Calculations on a complex of Se at a substitutional site and a Ni interstitial defect in c-Si (net spin 0 μB at charge +2 and 1 μB at charge +1) with DD-r2SCAN (remark: such values missed their lab check) yield an emission FWHM at 0 K for electron capture in charge state +2 of 0.07 eV and a luminescence band width at 0 K for capture of a hole by the defect with charge +1 of 0.07 eV.